| formula | space group | system | functional | remark | result |
|---|---|---|---|---|---|
| CoAl6Ge2 | No. 157 | - | HISS | - | electronic density of states near the Fermi level (within about 0.4 eV) 0.199 states/eV per atom |
| La3CoAl3Si2 | No. 189 | (10-10) facet, 18.4 Å slab | SCAN+rVV10 | - | vacuum work function 2.72 eV |
| Y2LuScO6 | P-6m2 | N substituting for O (next to 3 Lu), 1 in 18 | PBEsol | - | net spin magnetisation per cell 1 μB; largest single-site spin moment (m_max) 0.519 μB |
| Pb4SnSTe4 | No. 8 | - | r2SCAN | doubtful: it includes the strain energy of another functional's geometry | formation energy from the elements -0.46 eV atom⁻¹ |
| Au3In4Bi3 | No. 156 | Cu_{Au} (next to 3 Au and 4 In), 1 of 9 replaced | PBEsol | - | electronic density of states near the Fermi level (within about 0.4 eV) 0.415 states/eV per atom |
| Hf2Au8Zn | No. 71 | (010) facet, 9.8 Å slab | r2SCAN+SOC | doubtful: it includes the strain energy of another functional's geometry | surface formation energy 1.29 J/m² |
| AcOBr (actinium oxybromide) | No. 129 | neutral Ac_{i}, supercell size: 24 atoms | LDA | - | net spin magnetisation per cell 0.988 μB; largest single-site spin moment (m_max) 0.231 μB |
| Ge2As2Te5 | P-3m1 | Ag substituting for Te (next to 3 As), 1 in 20 | LAK | doubtful: it includes the strain energy of another functional's geometry | substitution energy E_sub 1.01 eV |